DFT results

When tetragonal PbSnF4 is calculated with rev-vdW-DF2, the calculated E_g (direct) is 3.515 eV. In the lab, PbSnF4 (fluorite, Fm-3m) shows a band gap of 3.5 eV (quenched to room temperature).
When trigonal GeSn5 (space group #156) is calculated with DFT-PBEsol, the density of states within about 0.2 eV of the Fermi energy is 0.097 states/eV per atom.
We ran DFT-PBEsol on monoclinic RuCo2NiSi8 (space group #10) (ε_biax = -2.4% in the (100) plane) and found that its density of states within about 0.4 eV of the Fermi energy is 0.357 states/eV per atom.
We ran DFT-r2SCAN on rhombohedral Al2PAs (space group #160) and found that its direction-averaged hole mass m_h (harmonic mean) is 0.301 m_e.
When LaGdRu6Sn4 (space group P6/mmm) is calculated with DFT-r2SCAN, the density of states within about 0.4 eV of the Fermi energy is 0.874 states/eV per atom, the spin polarization near the Fermi level is -21.78 % and the largest on-site spin moment is 6.776 μB.
We ran PET-OMat-S (machine-learned potential) on cubic Pt2P (space group #225) and found that its ΔE_f is -0.3 eV per atom.
When tetragonal HfTiZr2O8 (space group #121) (uniaxial strain ε = -1.5% along [001]) is calculated with DFT-r2SCAN, the unit-cell parameter a is 5.044 Å, the c-axis lattice parameter is 10.25 Å, the density ρ is 6.835 g cm⁻³, the mean nearest-neighbor separation is 1.983 Å, the smallest first-neighbour distance of titanium is 1.857 Å and the largest Ti–ligand distance in the first coordination shell is 1.857 Å.
We ran DFT-PBEsol on dolomite CaMgC2O6 (space group R-3) (-1.2% biaxial strain in the (0001) plane) and found that its minimum optical phonon frequency ω_min at the Γ point (imaginary modes negative) is 140.8 cm⁻¹, its average ε_∞ is 2.811, its directionally averaged long-wavelength refractive index is 1.677 and its birefringence n_∥ − n_⊥ relative to the optic axis is -0.183. Experiment gives unstrained CaMgC2O6 (dolomite, R-3) a refractive index of 1.622 (single crystal, at 589 nm, mean of principal indices) and a size of the birefringence of 0.179 (single crystal, at 589 nm, maximum birefringence).
When SnC (space group R-3m) is calculated with DFT-PBE, the density of states within about 0.2 eV of the Fermi energy is 0.144 states/eV per atom.
When cubic ReO3 (space group #221) (uniaxial strain ε = +1% along [001]) is calculated with DFT-PBEsol, the mean carrier speed at the Fermi energy is 8.538 10⁵ m/s, the energy difference ΔE with respect to the unstrained lattice is 2.421 meV atom⁻¹ and the uniaxial tensile stress (negative in compression) is 6.154 GPa.
We ran DFT-r2SCAN on an isolated sheet of Bi2SeTe2 (uniaxial strain of +1% in the sheet plane, transverse to the shortest primitive vector) and found that its direction-averaged hole mass m_h (harmonic mean) is 0.558 m_e.
When tetragonal GaAl3N4 (space group #115) (ε_biax = -3.6% in the (110) plane) is calculated with DFT-r2SCAN, the cell volume per atom is 10 Å^3/atom.
We ran DFT-PBEsol on hexagonal MgS (space group #186) and found that its density ρ is 2.077 g cm⁻³, its mean nearest-neighbor separation is 2.445 Å, its unit-cell parameter a is 4.001 Å, its c-axis lattice parameter is 26.01 Å and its mean distance between the magnesium site and the 4 closest atoms is 2.446 Å. Experimentally, MgS (cubic, Fm-3m) has a density of 2.68 g/cm³ (298 K).
When monoclinic Si11C (space group #6) (ε_biax = -1% in the (001) plane) is calculated with SCAN, the density of states within about 0.4 eV of the Fermi energy is 0.046 states/eV per atom.
When Ga3AlN4 (space group P3m1) (+3% biaxial strain in the (0001) plane, other dimensions held) is calculated with DFT-r2SCAN, the energy difference ΔE with respect to the unstrained lattice is 29.61 meV atom⁻¹ and the average in-plane stress (σ_xx + σ_yy)/2 (tensile > 0) is 13.29 GPa.
We ran DFT-r2SCAN on Hf2SnSiO8 (space group I-4m2) (remark: doubtful: two programs disagree under PBEsol) and found that its ε_s is 40.